The reaction O-H* + HfCl4 → O-HfCl3* + HCl at a full inhibitor layer of phenylphosphonic acid (bound by PhPO3H2 + OH* → PC6H6O3* + H2O; 3.4 per nm²), less one molecule per cell, on amorphous SiO2 with 4.1×10¹⁴ OH/cm² (1.45 nm² cell, gas at 10 Pa) was studied in transition-state theory on rev-vdW-DF2//r2SCAN+rVV10 (remark: not checked against measurements; one patch of a glass that a learned potential made; the slab has a lower form; with estimated vibrations), where its log10 of the net turnover frequency in s⁻¹ at 150 °C, neglecting competing reactions equals -6.3, its log10 of the net turnover frequency in s⁻¹ at 250 °C, neglecting competing reactions equals -2.6 and its log10 of the net turnover frequency in s⁻¹ at 350 °C, neglecting competing reactions equals -0.7.